First-principles data

formula & symmetry & case & theory & remark & calculated energy gap [eV] \\
\hline
MgAgAlSe3 & Cm & Cm order with 57% unlike pairs & PBEsol & doubtful: it relaxed to a cell whose proportions differ from the given one's by over 8% & 0.22 \\
Ti2IrSi2 & P4/mbm & - & r²SCAN & - & 0.00 \\